Calculated properties

When W on Si's site near the interface of SiO2 on Si(001) (model 3) (1.4 Å into the amorphous SiO2 from interface 2, at a site bonded to 4 O) is calculated with r2SCAN (remark: one site in one model; one charge is only metastable; the same calculation in HSE06 missed its lab check), the E(+1/0) − E$_{V}$, with E$_{V}$ of Si is -0.05 eV.

We ran r2SCAN on O_i near the interfaces of the HfO$_{2}$/SiO$_{2}$/Si(110) stack (1.6 Å into the amorphous HfO2 from interface 3, the second interface of SiO2 with HfO2, bonded to 2 Hf + 1 O at charge 0, bonded to 3 Hf at charge -2) (remark: one site in one model; one charge is only metastable; its depth differs with its charge; the same calculation in HSE06 missed its lab check) and found that its E(0/-1) − E$_{V}$, with E$_{V}$ of Si is -0.44 eV.

We ran HSE06 on P substituting for Si near the interface between Si$_{2}$N$_{2}$O and Si(001) (3.5 Å into the Si from interface 1) (remark: one site in one model; one charge is only metastable; includes a wider rearrangement of the stack; an unsure charge correction; this method missed its lab check) and found that its E(+1/0) − E$_{V}$, with E$_{V}$ of Si is 1.75 eV.